Computed values

With MACE-MPA-0 (machine-learned potential), we obtain for MoFe3B4 in P-1 a G_H of 129.6 GPa, an E_Hill of 330.3 GPa, a highest Γ-point phonon frequency of the simulation cell of 827.3 cm⁻¹, a total energy with respect to the Pm-ordered phase of 14.73 meV per atom, a ν_H of 0.275 and a polycrystalline longitudinal sound velocity of 7.491 km/s.